Simulation summary

r²SCAN predicts that the ruthenium interstitial (Ru_i) in diamond-cubic Ge has a distance from the Ru atom to its nearest neighbour, Ge (charge -1) of 2.46 Å.
harmonic transition-state theory on optB88-vdW//rev-vdW-DF2 predicts that the elementary step SiH2Br* + * → SiHBr* + H* on TaSi2(10-12) with Si termination (remark: the same calculation in rev-vdW-DF2 missed its lab check on barriers; the surface itself rearranges; further bonds break past the saddle) has a log10 of the backward rate constant in s⁻¹ (300 °C, per site at unit coverages) of 9.0.
GGA-PBEsol predicts that the band of the bend of GeH bonded to B, Ge and two Si (2 modes per cell) at the reacting site after the step BH3(g) → BH2* + H* (at the two atoms of one dimer (bare Ge and bare Ge)) on bare Si(001) slab with the (2×1) reconstruction (2.4 nm² cell) (remark: not checked against measurements; the product may have lower forms; rough, from few k-points) has an infrared intensity (per cell, summed over both in-plane directions) of 190 km/mol.
ωB97M-V/SMD//B3LYP-D4 gives the reaction of the H2PO4⁻ anion with Si(OSiH3)3–OH (model compound for SiO2) that cleaves the Si–O linkage in water (3 further explicit waters, etchant at 1 mol/L, associative path) (remark: this method missed its lab check) a Gibbs energy of the reactant complex relative to the separated reactants (25 °C) of 13.7 kJ/mol, a Gibbs energy of the first transition state relative to the separated reactants (Si-O forms, 25 °C) of 44.6 kJ/mol, a Gibbs energy of the intermediate relative to the separated reactants (adduct, 25 °C) of 33.2 kJ/mol, a Gibbs energy of the second transition state relative to the separated reactants (Si-O breaks and H transfer, 25 °C) of 52.1 kJ/mol and a Gibbs energy of the product complex relative to the separated reactants (25 °C) of 11.6 kJ/mol.
optB88-vdW//rev-vdW-DF2 gives the (10-12) VSi2 surface (space group P6222, #180) (outer planes as cut: Si/Si2/Si/Si at depths of 0.0/0.4/0.9/1.2 Å) (remark: not checked against measurements) a work function of 5.12 eV. Measurements on VSi2 (P6222) find a work function of 3.2 eV (298 K).
r2SCAN ΔSCF on HSE06 geometries gives a Ga atom (bonded to 4 O at 1.83 to 1.85 Å; 5.9 Å into the amorphous InGaZnO4 from the interface) in a stack of a-HfO2/a-InGaZnO4 stack (remark: atoms' shifts narrowly missed their lab check; one small model of the interface) a core-level Ga 2p binding-energy shift (relative to the mean line inside the amorphous InGaZnO4) of -0.14 eV.
transition-state theory on PBE0-D3(BJ) predicts that the gas-phase reaction SeH(vinyl) → SeH2 + C2H2 (remark: not checked against measurements) has a log10 of the high-pressure rate constant in s⁻¹ (200 °C) of -22.1, a log10 of the high-pressure rate constant in s⁻¹ (300 °C) of -15.6 and a log10 of the high-pressure rate constant in s⁻¹ (400 °C) of -11.1.
ωB97M-V/SMD//B3LYP-D4 predicts that nucleophilic cleavage of the Ge–H bond in Ge(GeH3)2F–H (a cluster model for Ge) by the F⁻ anion in aqueous media (3 further explicit waters, etchant at 1 mol/L, associative path) (remark: this method missed its lab check; ωB97M-V's barriers for Ge and SiGe are far above those from measured etch rates) has a Gibbs energy barrier at 25 °C (largest rise from the reactants or any minimum reached first) of 159.4 kJ/mol, a log10 of the Eyring rate per bond in s⁻¹ (25 °C, 1 mol/L of etchant) of -15.1 and a log10 of the second-order Eyring rate constant per bond in L mol⁻¹ s⁻¹ (25 °C, dilute limit) of -15.1.
PBEsol ΔSCF on r2SCAN+rVV10 geometries predicts that a C atom (bonded to 3 H and Si) of intact adsorbed SiMeCl3 on bare NiSi(010), in the setting Pnma, whose b is the shortest axis (coverage 0.89 per nm²) (remark: its lab check passed, but had no case like this; the thin slab distorts; the surface is metastable, as it has a lower form; at best metastable, as a reacted form is lower) has a core-level C 1s binding energy (from the Fermi level, calibrated to one measured line) of 284.41 eV.
r2SCAN-D4/SMD//B3LYP-D4 predicts that the aqueous cleavage of the Si-O bond of Si(OSiH3)F2-OSiH3 (a cluster model of SiO2) by acetic acid (3 further explicit waters, etchant at 1 mol/L, associative path) (remark: this method missed its lab check) has a Gibbs energy barrier at 25 °C (largest rise from the reactants or any minimum reached first) of 77.9 kJ/mol and a log10 of the Eyring rate per bond in s⁻¹ (25 °C, 1 mol/L of etchant) of -0.9.
LAK + Landauer transport predicts that the S impurity in the coherent twin boundary (Σ3 [1-10](111) symmetric tilt) of FCC Cu (substituting for Cu, 6.02 solute atoms per nm²) (remark: the same calculation in r2SCAN missed its lab check on pure metals' clean boundaries; the solute hardly binds there; the solute's site lies off the boundary plane; may not be converged) has a specific resistance added to the clean boundary's of 0.611 fΩ m², a specific resistance of 0.636 fΩ m², a mean electron reflection probability of 41.5 % and a Landauer conductance per area of 0.6527 ×10¹⁵ S/m².
ωB97X-D3(BJ) gives gaseous SnEtCl⁻ (doublet, anion of: chloro(ethyl)tin) a Sn-C distance (center to ligand) of 2.221 Å, a Sn-Cl distance of 2.518 Å and a C-Sn-Cl angle of 91 degrees.
r²SCAN gives an O atom (bonded to 3 In; 3.21 Å from the defect) at an O vacancy holding one H (charge +1; as H on metal; the missing O was bonded to 2 In and 1 Ga; nearest metals Ga at 2.0 Å, In at 2.4 Å, In at 2.7 Å, In at 3.1 Å and In at 3.3 Å) in amorphous In-Ga-Zn-O (In:Ga:Zn = 10:1:1) (remark: such values missed their lab check; a learned potential made the glass) a quadrupole coupling C_Q of ¹⁷O of 3.73 MHz and a field-gradient asymmetry η of 0.75.
RPBE//r2SCAN+rVV10 gives the reaction MoO2Cl2 → MoOCl2* + O* (dissociative adsorption) on bare Pt(111) (1.07 nm² cell) (remark: not checked against measurements; its electronic state is in doubt) a reaction energy (from the separated reactants to the product, at the best site found) of 1.07 eV.
ωB97M-V//ωB97X-D3(BJ) predicts that the SiH2⁻ + H2O dissociation channel of gas-phase SiH2(OH2)⁻ (a loose complex of fragments) (remark: not checked against measurements) has a dissociation energy at 0 K of 0.43 eV.
ωB97X-D3(BJ) gives gaseous MoO2Cl2(NMe3)⁻ (doublet, anion of: dichlorodioxo(trimethylamine)molybdenum) a Hirshfeld spin population on each O atom of 0.06, a Hirshfeld spin population on each Cl atom of 0.05 and a Hirshfeld spin population on the trimethylamine ligand of 0.03.